Simulation summary

Compound & Symmetry & Case & Functional & Result \\
\hline
LaZrCo₂SiGe & P2/m & 1:1 superlattice & r2SCAN meta-GGA & Ge–neighbour distance averaged over the 4 closest atoms 2.532 angstrom; Si–neighbour distance averaged over the 4 closest atoms 2.454 angstrom \\
BaPtGaSnGe & Amm2 & 2:2 superlattice & r2SCAN meta-GGA & Ge–neighbour distance averaged over the 4 closest atoms 2.679 angstrom \\
HfZrNi₂Si₂Ge₂ & Pm & 2:2 superlattice & r2SCAN meta-GGA & Ge–neighbour distance averaged over the 4 closest atoms 2.526 angstrom; Si–neighbour distance averaged over the 4 closest atoms 2.441 angstrom \\
La2Ni2Sn2SiGe & Amm2 & 1 + 1 superlattice & r2SCAN meta-GGA & Ge–neighbour distance averaged over the 4 closest atoms 2.406 angstrom \\
La₂ZrTiSiGe & P222 & 2:2 superlattice & r2SCAN meta-GGA & Ge–neighbour distance averaged over the 4 closest atoms 2.807 angstrom \\
GeSSe & C2/m & - & r2SCAN+D3(BJ) & Ge–neighbour distance averaged over the 4 closest atoms 2.298 angstrom \\